Simulation summary

monoclinic MnBa2O3 (C2/c, No. 15)
functional: r2SCAN+U
electron DOS mass mde: 3.5 m₀
effective density of states for electrons at T = 300 K: 1.6e+20 cm⁻³
gap to the next-higher conduction band in the same spin channel: 0.00 eV
effective mass of holes: 29 m₀
valence-band density-of-states effective mass: 15 m₀
effective density of states for holes at T = 300 K: 1.5e+21 cm⁻³

tetragonal Cu3Zr5 (P4/mmm, No. 123)
functional: r2SCAN
theoretical E_gap: 0.0 eV

rhombohedral GaNiGe (R-3m, No. 166)
functional: r2SCAN
Vzz at the Ni nucleus: 0.34 ×10²¹ V/m²
EFG asymmetry (Ni): 0.00
Ni quadrupolar coupling magnitude: 1.32 MHz
highest nuclear quadrupole resonance frequency of nickel: 0.660 MHz
Vzz at the Ga nucleus: -0.71 ×10²¹ V/m²
EFG asymmetry (Ga): 0.00

CsCl3 (R-3m)
functional: r2SCAN+rVV10
electron DOS mass mde: 5.8 m₀
effective density of states for electrons at T = 300 K: 3.5e+20 cm⁻³
E_CB2 − E_CB1: 3.98 eV
effective mass of holes: 6.0 m₀
valence-band density-of-states effective mass: 11 m₀
effective density of states for holes at T = 300 K: 9e+20 cm⁻³

tetragonal Fe2CaAsP (I4mm, No. 107)
functional: r2SCAN
product of resistivity and electron mean free path along the least favourable axis: 93.7 ×10⁻¹⁶ Ω m²

monoclinic ScCoRbS3 (P21/m, No. 11)
functional: r2SCAN
average Bader charge of Rb: 0.83 e
average Bader charge of Co: 0.82 e
average Bader charge of Sc: 1.87 e
average Bader charge of S: -1.18 e

monoclinic C5H7NO (P21/c, No. 14)
functional: r2SCAN+SOC
SOC-induced valence-band spin splitting: 0.00 meV
valence-band spin-splitting constant: 0.00 eV Å
energy separation of the spin-split conduction bands: 0.00 meV
spin-splitting coefficient αCB: 0.00 eV Å

rhombohedral Zn2Ag4MgSr (R-3m, No. 166)
functional: r2SCAN
DOS at the Fermi level: 0.40 per eV per atom

orthorhombic GaYCa (Pnma, No. 62)
functional: r2SCAN
negative of the ratio of the real to the imaginary part of the permittivity at 633 nm: 0.06
solar absorptivity of the opaque material: 45 %
daylight transmittance of a 10 nm film: 25 %
width of the hyperbolic frequency range: 0.00 eV
mean ε2 over 800–2500 nm (interband only, no Drude term): 26

monoclinic MnVO4·H2O (C2/c, No. 15)
functional: r2SCAN+U
Vzz at the Mn nucleus: 1.15 ×10²¹ V/m²
EFG asymmetry (Mn): 0.79
Mn quadrupolar coupling magnitude: 9.14 MHz
highest nuclear quadrupole resonance frequency of manganese: 2.50 MHz
Vzz at the V nucleus: -1.64 ×10²¹ V/m²
EFG asymmetry (V): 0.74

monoclinic SrBiO5N (Cm, No. 8)
functional: r2SCAN
∂Eg/∂p: -80.1 meV/GPa
theoretical band gap volume deformation potential: 3.75 eV
theoretical rate of change of the minimum vertical gap with the natural logarithm of volume: 3.29 eV
hydrostatic bulk modulus: 46.9 GPa

monoclinic Au4La3Ge4 (C2/m, No. 12)
functional: r2SCAN
optical reflectivity R at 450 nm: 45 %
optical reflectivity R at 550 nm: 47 %
optical reflectivity R at 633 nm: 49 %
optical reflectivity R at 650 nm: 49 %